{"formula": "InGaZnO4 (amorphous, quench rate = 270 K/ps)", "case": "Ga atom (bonded to 4 O at 1.84 to 1.87 Å) (the higher in coupling of 2 such), quenched sample no. 2, free of defects", "xc": "r2SCAN with semicore states", "remark": "such values missed their lab check; a learned potential made the glass", "⁷¹Ga C_Q [MHz]": 9.6}
{"formula": "amorphous In-Ga-Zn oxide (In:Ga:Zn = 1:3:2)", "case": "Ga atom (bonded to 4 O at 1.85 to 1.87 Å), defect-free, quenched sample 1", "xc": "LAK on r2SCAN geometries", "remark": "such values missed their lab check; a learned potential made the glass", "⁷¹Ga C_Q [MHz]": 22.1}
{"formula": "Ga2O3 in the amorphous phase", "case": "Ga atom (bonded to 6 O; 3.52 Å from the defect) at interstitial H (charge +1; as a hydroxyl; nearest metals Ga at 2.3 Å, Ga at 2.4 Å, Ga at 2.4 Å, Ga at 2.8 Å and Ga at 3.0 Å)", "xc": "LAK on r2SCAN geometries", "remark": "such values missed their lab check; a learned potential made the glass", "⁷¹Ga C_Q [MHz]": -13.1}
{"formula": "amorphous InGaZnO_x (In/Ga/Zn molar ratio 1/2/1)", "case": "Ga atom (bonded to 4 O at 1.81 to 1.92 Å) (the highest in coupling of 3 such), quenched sample no. 2, free of defects", "xc": "HSE06 on r2SCAN geometries", "remark": "such values missed their lab check; a learned potential made the glass", "⁷¹Ga C_Q [MHz]": 19.0}
{"formula": "amorphous InGaZnO_x (In/Ga/Zn molar ratio 2/2/1)", "case": "Ga atom (bonded to 5 O at 1.88 to 2.02 Å), quenched sample no. 7, free of defects", "xc": "r²SCAN", "remark": "such values missed their lab check; a learned potential made the glass", "⁷¹Ga C_Q [MHz]": 7.6, "η (EFG)": 0.78}
{"formula": "amorphous InGaZnO_x (In/Ga/Zn molar ratio 4/1/1)", "case": "Ga atom (bonded to 4 O; 3.26 Å from the defect) at interstitial H (charge +1; as a hydroxyl; nearest metals In at 2.4 Å, In at 2.6 Å, In at 2.7 Å, Zn at 2.7 Å and In at 3.1 Å)", "xc": "r²SCAN", "remark": "such values missed their lab check; a learned potential made the glass", "⁷¹Ga C_Q [MHz]": 29.0, "η (EFG)": 0.12}
{"formula": "amorphous Ga-Zn oxide (Ga:Zn = 5:1)", "case": "Ga atom (bonded to 6 O; to 5 O without the defect; 3.56 Å from the defect) at interstitial H (charge -1; as H on metal; nearest metals Ga at 1.5 Å, Ga at 2.0 Å, Ga at 3.2 Å, Zn at 3.3 Å and Ga at 3.6 Å)", "xc": "HSE06 on r2SCAN geometries", "remark": "such values missed their lab check; a learned potential made the glass; usually not the lowest form at this charge; includes a lasting rearrangement of the glass", "⁷¹Ga C_Q [MHz]": 19.1}
{"formula": "a-InGaO (In:Ga = 1:1)", "case": "Ga atom (bonded to 4 O; 2.99 Å from the defect) at an O vacancy holding one H (charge +1; as H on metal; the missing O was bonded to 1 In and 2 Ga; nearest metals Ga at 1.8 Å, In at 2.0 Å, Ga at 2.7 Å, Ga at 3.0 Å and In at 3.2 Å)", "xc": "r²SCAN", "remark": "such values missed their lab check; a learned potential made the glass", "⁷¹Ga C_Q [MHz]": 9.8, "η (EFG)": 0.70}